Simulation summary

formula	symmetry	case	method	remark	ΔEf [eV atom⁻¹]	lab value
tetragonal LaNi2SiGe	I4mm, no. 107	-	DFT (PBEsol)	-	-0.8	-
cubic strontium fluoride	Fm-3m, no. 225	-	PBE+D4	doubtful: it includes the strain energy of another functional's geometry	-4.0	formation enthalpy -1217 kJ/mol, or -4.204 eV/atom (298.15 K)
AlN	Fm-3m	-	LAK	doubtful: it includes the strain energy of another functional's geometry	-1.4	AlN (P63mc): formation enthalpy -80 kcal/mol (291 K)
ordered Si0.75Ge0.25C	-	2D sheet	revTPSS	doubtful: it includes the strain energy of another functional's geometry	0.3	-
BN	Fmm2	sheet, 1 layer	DFT (LDA)	doubtful: it includes the strain energy of another functional's geometry	-1.5	-
Ge4Te3S	-	sheet	DFT (PBEsol)	doubtful: it includes the strain energy of another functional's geometry	0.0	-
triclinic AlGa2PAs2	P1, no. 1	-	PET-MAD-S 1.6 (machine-learned potential)	-	-0.5	-
monoclinic Ta2NbTe6	C2/m, no. 12	-	MACE-MPA-0 (machine-learned potential)	-	-0.5	-
orthorhombic Pt10TlInAsP	Pmm2, no. 25	-	DFT (PBE)	doubtful: it includes the strain energy of another functional's geometry	-0.2	-
triclinic Al3InGa2As6	P1, no. 1	-	DFT (PBEsol)	-	-0.3	-
α-quartz germanium dioxide	P3221, no. 154	-	MACE-MPA-0 (machine-learned potential)	-	-1.8	formation enthalpy -537.6 kJ/mol (hexagonal)
monoclinic In2GaSe3	Cm, no. 8	2D sheet, number of layers: 1	PET-OMat-S+D3(BJ) (machine-learned potential)	-	-0.4	-
trigonal In2GaSb3	P3m1, no. 156	-	AM05	doubtful: it includes the strain energy of another functional's geometry	-0.1	-
Ga6Te4SeS	Cm	-	PBE+D3(BJ)	-	-0.4	-
orthorhombic CsSbWO6	Imma, no. 74	-	DFT (r2SCAN)	-	-2.1	-
orthorhombic PtPdGeSi	Pmc21, no. 26	-	r2SCAN+SOC	doubtful: it includes the strain energy of another functional's geometry	-0.5	-
orthorhombic VTaNbC3	Imm2, no. 44	-	DFT (PBEsol)	-	-0.6	-
monoclinic HfSnS2Se2	Pm, no. 6	2D sheet, number of layers: 1	DFT (LDA)	doubtful: it includes the strain energy of another functional's geometry	-0.9	-
monoclinic Hf3SSe5	Cm, no. 8	2D sheet, number of layers: 1	DFT (PBE)	doubtful: it includes the strain energy of another functional's geometry	-1.4	-
RuGe2	Fm-3m	-	DFT (LDA)	doubtful: it includes the strain energy of another functional's geometry	0.0	-
orthorhombic MnVP2	Pmn21, no. 31	-	MACE-MPA-0 (machine-learned potential)	-	-0.7	-
monoclinic GeSi2N4	P21/m, no. 11	-	DFT (PBEsol)	doubtful	-0.8	-
monoclinic Al2B4P3N3	C2, no. 5	-	DFT (PBEsol)	-	-0.3	-
trigonal ordered Mg0.5Zn0.5Se	P3m1, no. 156	-	PET-OMAD-S (machine-learned potential)	-	-0.9	-